Compound & Space group & Method & Im ε_inter at ħω = 3 eV & Im ε_inter at ħω = 5 eV \\
\hline
Ca2Pd4AuAs3 & P-4m2 & DFT (r2SCAN) & 7.3 & 5.9 \\